Calculated properties

| formula | space group | functional | largest spin moment within a sphere [μB] |
|---|---|---|---|
| monoclinic Y$_{8}$Cu$_{2}$S | C2/m | DFT-r2SCAN | 0.18 |
| cubic VFeIrAl | F$\bar{4}$3m | DFT-r2SCAN | 2.21 |